Simulation summary

At the r²SCAN level, the In impurity in Ag at T = 750 K shows a Gibbs energy of GB segregation of -0.105 eV, a most negative segregation energy of -0.209 eV and a ΔV per solute atom of 4.153 Å3.

According to r²SCAN, the Zr impurity in Ni at T = 900 K has a Gibbs energy of GB segregation of -1.076 eV, a most negative segregation energy of -1.243 eV and a ΔV per solute atom of 9.911 Å3.

According to r²SCAN, the S impurity in Rh at T = 850 K has a Gibbs energy of GB segregation of -1.658 eV, a most negative segregation energy of -1.963 eV and a ΔV per solute atom of 2.115 Å3.

According to r²SCAN, the Bi impurity in Cu at T = 600 K has a Gibbs energy of GB segregation of -1.044 eV, a most negative segregation energy of -1.522 eV and a ΔV per solute atom of 16.299 Å3.

According to r²SCAN, the La impurity in Au at T = 750 K has a Gibbs energy of GB segregation of -0.936 eV, a most negative segregation energy of -1.188 eV and a ΔV per solute atom of 16.958 Å3.

At the r²SCAN level, the Sb impurity in Co at T = 650 K shows a Gibbs energy of GB segregation of -0.845 eV, a most negative segregation energy of -1.075 eV and a ΔV per solute atom of 8.736 Å3.

According to r²SCAN, As in Cu at 800 K has a Gibbs energy of GB segregation of -0.590 eV, a most negative segregation energy of -0.862 eV and a ΔV per solute atom of 5.120 Å3.

According to r²SCAN, the Cd impurity in Mo at T = 500 K has a Gibbs energy of GB segregation of -1.080 eV, a most negative segregation energy of -1.272 eV and a ΔV per solute atom of 3.025 Å3.